Computed values

Sc2LiO3 [No. 194] by r²SCAN => density 3.78 g/cc, signed distance to the hull of all other phases (positive above) 159 meV/atom, E_coh per atom 6.10 eV atom⁻¹, DOS at the Fermi level 0.19 per eV per atom
InC3Te [No. 174] by rev-vdW-DF2 => density 4.53 g/cc, signed distance to the hull of all other phases (positive above) 15 meV/atom, DOS at the Fermi level 0.00 per eV per atom
VBO4 [No. 82] by r²SCAN+U => density 2.50 g/cc
Ta2CSe2 [No. 164] by r²SCAN+D4 => density 10.11 g/cc, DOS at the Fermi level 0.166 per eV per atom
cubic antiperovskite K3OI by r²SCAN => density 2.91 g/cc, signed distance to the hull of all other phases (positive above) -2 meV/atom, E_coh per atom 2.75 eV atom⁻¹
TiNi7Li3O11 [No. 8] by r²SCAN => density 5.60 g/cc, signed distance to the hull of all other phases (positive above) 26 meV/atom, E_coh per atom 5.01 eV atom⁻¹, DOS at the Fermi level 0.19 per eV per atom
Be2GeO4 [No. 36] by r²SCAN => density 4.03 g/cc, E_coh per atom 5.62 eV atom⁻¹; vs experiment: Be2GeO4 (R-3): density 3.868 g/cm³
Tl2O [No. 166] by r²SCAN => density 9.84 g/cc, signed distance to the hull of all other phases (positive above) -92 meV/atom, E_coh per atom 3.00 eV atom⁻¹; vs experiment: density 10.36 g/cm³ (rhombohedral), cohesive energy 2.69 eV per atom (heats of formation)
Sc2LaTe4 [No. 63] by r²SCAN+rVV10 => density 5.86 g/cc, signed distance to the hull of all other phases (positive above) 33 meV/atom, E_coh per atom 4.81 eV atom⁻¹, DOS at the Fermi level 0.47 per eV per atom
SrK3Si8 [No. 164] by r²SCAN => density 2.39 g/cc, E_coh per atom 3.56 eV atom⁻¹, DOS at the Fermi level 0.321 per eV per atom
TcVN4H4 [No. 6] by r²SCAN+rVV10 => density 4.47 g/cc, signed distance to the hull of all other phases (positive above) 149 meV/atom, E_coh per atom 4.41 eV atom⁻¹, DOS at the Fermi level 0.09 per eV per atom
BaCeAs2 [Fd-3m] by r²SCAN+rVV10 => density 5.78 g/cc, signed distance to the hull of all other phases (positive above) 32 meV/atom, E_coh per atom 4.65 eV atom⁻¹